First-principles data

## TaSi [P213]
SCAN results
density of states within about 0.2 eV of the Fermi level: 0.300 states/eV per atom

## CuPdSn<sub>8</sub> [C222]
optPBE-vdW results
density of states within about 0.2 eV of the Fermi level: 0.450 states/eV per atom

## ZnLi<sub>3</sub> [Pm-3m], constrained to the ZnAg<sub>3</sub> lattice
rMS-RPBEl results
density of states within about 0.2 eV of the Fermi level: 0.393 states/eV per atom
mean Fermi velocity: 7.967 10⁵ m/s

## AgIn<sub>2</sub>Sn [Cm]
optB88-vdW results
remark: doubtful
density of states within about 0.2 eV of the Fermi level: 0.416 states/eV per atom

## FeAgO<sub>4</sub> [I-4]
r²SCAN results
density of states within about 0.2 eV of the Fermi level: 0.348 states/eV per atom
spin polarisation near the Fermi level: 62.03 %
shear modulus (Hill average): 17.03 GPa
Young's modulus (Hill average): 41.87 GPa
elastic constant C11: 81.97 GPa
elastic constant C12: -14.01 GPa

## MgNbSb [P4/nmm]
HSE06 results
density of states within about 0.2 eV of the Fermi level: 0.366 states/eV per atom

## InAlBi<sub>2</sub> [Pmmn]
HSE06 results
density of states within about 0.2 eV of the Fermi level: 0.359 states/eV per atom

## LuPd<sub>2</sub>Si<sub>2</sub> [I4/mmm]
PBEsol+SOC results
density of states within about 0.2 eV of the Fermi level: 0.494 states/eV per atom

## Co2HfSi2 [I4/mmm]
LDA (VWN) results
density of states within about 0.2 eV of the Fermi level: 0.524 states/eV per atom

## Sc<sub>2</sub>ZrN<sub>3</sub> [Immm], uniaxial [010] strain of -1.5%, laterally clamped
MN15-L results
density of states within about 0.2 eV of the Fermi level: 0.173 states/eV per atom

## YPdRhGe<sub>2</sub> [I-4m2]
LDA (VWN) results
density of states within about 0.2 eV of the Fermi level: 0.700 states/eV per atom

## Rh2PtInB [P4/mmm], on the lattice of Rh2NiInB
LDA results
remark: doubtful: the average over energy may be far from the value at the Fermi level itself, and can even change the other way
density of states within about 0.2 eV of the Fermi level: 0.211 states/eV per atom

## CaAu2GaGe [I4mm], on the lattice of CaRh2GaGe
LDA results
density of states within about 0.2 eV of the Fermi level: 0.396 states/eV per atom

## Ge<sub>2</sub>Se<sub>3</sub> [R-3m]
LDA (VWN) results
density of states within about 0.2 eV of the Fermi level: 0.478 states/eV per atom

## VAuGa [P-62m]
PBEsol results
remark: not the ground state
density of states within about 0.2 eV of the Fermi level: 1.002 states/eV per atom
spin polarisation near the Fermi level: 42.04 %
shear modulus (Hill average): 43.83 GPa
Young's modulus (Hill average): 119.2 GPa
elastic constant C11: 213.8 GPa
elastic constant C12: 150.4 GPa

## SrZn<sub>2</sub>SiAs [I4mm]
SG4 results
density of states within about 0.2 eV of the Fermi level: 0.355 states/eV per atom

## SrZn<sub>3</sub>Al [I4mm]
PBEsol results
density of states within about 0.2 eV of the Fermi level: 0.469 states/eV per atom
shear modulus (Hill average): 27.14 GPa
Young's modulus (Hill average): 70.35 GPa
elastic constant C11: 102.6 GPa
elastic constant C12: 16.94 GPa
elastic constant C13: 49.41 GPa

## Cd<sub>4</sub>SnTe<sub>5</sub> [R-3m], constrained to the Pb<sub>4</sub>SnTe<sub>5</sub> lattice
SOGGA results
density of states within about 0.2 eV of the Fermi level: 0.239 states/eV per atom

## CrAu<sub>3</sub> [Pm-3m]
HSE06 results
density of states within about 0.2 eV of the Fermi level: 0.236 states/eV per atom
spin polarisation near the Fermi level: -33.14 %
largest spin moment on one atom: 4.009 μB

## La<sub>2</sub>Zn<sub>3</sub>Ge [Pmm2]
LDA results
density of states within about 0.2 eV of the Fermi level: 0.965 states/eV per atom

## MoPd<sub>5</sub> [P-62m]
OFR2 results
density of states within about 0.2 eV of the Fermi level: 0.983 states/eV per atom

## HfTa<sub>3</sub>CN<sub>3</sub> [P3m1]
HISS+SOC results
density of states within about 0.2 eV of the Fermi level: 0.285 states/eV per atom

## eta-AuSn4 [Ccce], -0.8% uniaxial strain along [001]
r2SCAN+SOC results
density of states within about 0.2 eV of the Fermi level: 0.411 states/eV per atom
energy relative to the unstrained cell: 0.369 meV/atom
uniaxial stress, positive in tension: -0.588 GPa

## Mg6Ga2N [Fm-3m]
HSE12s results
density of states within about 0.2 eV of the Fermi level: 0.360 states/eV per atom

## TaNbGe [I4mm]
AM05 results
density of states within about 0.2 eV of the Fermi level: 0.537 states/eV per atom
mean Fermi velocity: 4.790 10⁵ m/s

## Cs<sub>2</sub>KAuF<sub>6</sub> [Fm-3m], constrained to the Cs<sub>2</sub>KCuF<sub>6</sub> lattice
r²SCAN results
remark: doubtful: a missing or small moment may come from starting with too little spin, or none
density of states within about 0.2 eV of the Fermi level: 1.004 states/eV per atom

## Ta<sub>3</sub>Nb<sub>5</sub>Pt<sub>2</sub> [Amm2]
r2SCAN+SOC results
density of states within about 0.2 eV of the Fermi level: 1.041 states/eV per atom

## TiPtS<sub>2</sub>Se<sub>2</sub> [P-3m1]
rVV10 results
density of states within about 0.2 eV of the Fermi level: 0.209 states/eV per atom
shear modulus (Hill average): 28.32 GPa
Young's modulus (Hill average): 70.17 GPa
elastic constant C11: 141.9 GPa
elastic constant C12: 40.44 GPa
elastic constant C13: 22.59 GPa

## Nb<sub>2</sub>CdCl<sub>6</sub> [C2/m]
LDA results
density of states within about 0.2 eV of the Fermi level: 0.248 states/eV per atom

## L12 Ag<sub>3</sub>In
r2SCAN-L results
density of states within about 0.2 eV of the Fermi level: 0.311 states/eV per atom
mean Fermi velocity: 12.00 10⁵ m/s

## YCoAl<sub>5</sub> [P4/mmm]
PBEsol results
density of states within about 0.2 eV of the Fermi level: 0.275 states/eV per atom
shear modulus (Hill average): 75.19 GPa
Young's modulus (Hill average): 180.2 GPa
elastic constant C11: 207.8 GPa
elastic constant C12: 44.27 GPa
elastic constant C13: 44.54 GPa

## TaTiMo<sub>2</sub>Si<sub>4</sub> [Pm]
r2SCAN+rVV10 results
density of states within about 0.2 eV of the Fermi level: 0.447 states/eV per atom